Ga4SnS4 [Pa-3]
functional: r2SCAN+rVV10
static ε_r: 11.2

Hf₂ZrS₆ [P3̄1m]
functional: DFT (r2SCAN)
static ε_r: 26.6

strontium lanthanum aluminate [I4mm]
functional: DFT (r2SCAN)
static ε_r: 19.7
measured: SrLaAlO4 (tetragonal, K2NiF4 type, I4/mmm): static permittivity 20.02 (one of two listed values)

cubic perovskite cesium cadmium fluoride
functional: DFT (r2SCAN)
static ε_r: 8.1

Rb₂BiCl₃F₂ [P2₁/m]
functional: r2SCAN+rVV10
static ε_r: 11.4

KBeP [P6₃/mmc]
functional: hybrid DFT (HSE06)
static ε_r: 8.6

Li₂CaSnS₄ [I4̄2m]
functional: DFT (r2SCAN)
static ε_r: 12.1

Li₃H₂F [Cmcm]
functional: DFT (r2SCAN)
static ε_r: 7.8